Ta diffusion along the coincidence interface of Ru(0001) with Si-terminated 3C-SiC(111), 4:3 surface unit cells, twist angle 30°, in-plane strain in SiC of 1.4% and 1.4% / PBEsol (remark: the same calculation in r2SCAN missed its lab check; an idealized interface) / Q along [21̄1̄0] (formation + migration): 4.88 eV / Q along [011̄0] (formation + migration): 4.88 eV / change in diffusion activation energy from bulk to boundary (direction of lowest activation energy): -0.48 eV / ΔQ + E_seg for the direction of lowest activation energy, with ΔQ = Q_gb − Q_bulk: -1.43 eV
a-InGaZnO (In:Ga:Zn = 1:2:1), O atom (bonded to 2 In, 1 Ga and 1 Zn; 2.93 Å from the defect) at interstitial H (charge +1; as a hydroxyl; nearest metals Ga at 2.5 Å, In at 2.7 Å, In at 3.0 Å, Zn at 3.0 Å and Ga at 3.1 Å) / r2SCAN (remark: not checked against measurements; a learned potential made the glass; without the cell's charged background, about 0.2 eV higher per unit of positive charge; with the core hole its sign may differ) / O 1s binding energy shift without final-state effects, relative to the O average in the defect-free film: 0.19 eV / initial-state oxygen 1s core-electron binding energy minus that of the same atom without the defect: 0.16 eV
aqueous-phase [ReO₃(C₂H₄O₂)(OH)], distorted trigonal bipyramidal, singlet, ligand bound by 1 carboxyl O, protonated at carboxyl O; ligand, in any protonation state: acetate / ωB97M-V/SMD//B3LYP-D4 with no outer waters / energy of the highest occupied molecular orbital: -11.100 eV / LUMO eigenvalue (state may have diffuse character): -0.455 eV / ΔE_solv (continuum model): -77.5 kJ mol⁻¹ / dipole moment μ: 8.50 D
gaseous Ta(CH3O)4(SiH3) / ωB97X-D3(BJ) / electric dipole moment: 2.35 D